Computed values

Task: estimate the r2SCAN on HSE06 geometries result for hafnium-site yttrium paired with hafnium-site yttrium in baddeleyite-type HfO<sub>2</sub> (charge -1, spin 1/2, about C1 symmetry, nucleus: Y with 7 O at 2.17 to 2.34 Å, part of the defect, 2.33 Å from the atom with the most spin) (remark: a lower, rearranged state exists).
Answer: net spin on the atom (in its Voronoi cell) -0.006 electrons